First-principles data

Formula, Symmetry, Method, Result
NaScTe2, R-3m, r2SCAN, highest principal lattice thermal conductivity (LTC) at 300 K from an r2SCAN phonon BTE calculation 3.32 W m-1 K-1
NaRbSnTe5, I4/mcm, r2SCAN+rVV10, modulus of elasticity in shear 14 GPa; modulus of elasticity in tension 35 GPa
AgAsIn2Se2, I-4m2, HSE06, calculated direct gap Eg^dir 0.54 eV
MgCdSi2P4, I-4, r2SCAN+rVV10, density 3.15 g/cc; energy relative to competing phases -2 meV per atom; cohesive energy per atom 3.77 eV atom⁻¹